DFT results

Compound	Space group	Case	Theory	Calculated band-gap energy [eV]
TeSe3	R-3c	-	r²SCAN+D4	0.00
Al2PAs	P3m1	+3.6% biaxial strain in the (0001) plane	PBEsol	1.18